Task: estimate the PBEsol+DMFT result for the (010) surface of Fe2GeO5 in Cmcm (9.8 Å film).
Answer: maximum long-time d-shell magnetic moment in the paramagnetic phase 4.721 μ_B and maximum equal-time d-shell moment 4.747 μ_B

Task: estimate the PBEsol+DMFT result for Ba1 Mn1 P2 Rh1 (1 0 0) in I-4m2 (thickness t = 3.9 Å).
Answer: maximum long-time d-shell magnetic moment in the paramagnetic phase 3.359 μ_B and maximum equal-time d-shell moment 3.539 μ_B

Q: What does PBEsol+DMFT give for a neutral O vacancy (3-fold site) in Ni1 O3 Se1 in Pnma (simulation box of 40 atoms) (remark: not the ground state)?
A: The maximum long-time d-shell magnetic moment in the paramagnetic phase is 1.893 μ_B and the maximum equal-time d-shell moment is 1.923 μ_B.

Q: What does PBEsol+DMFT give for a neutral Na vacancy in H4 Na2 Ni1 in I4/mmm (simulation box of 35 atoms)?
A: The maximum long-time d-shell magnetic moment in the paramagnetic phase is 0.073 μ_B and the maximum equal-time d-shell moment is 0.978 μ_B.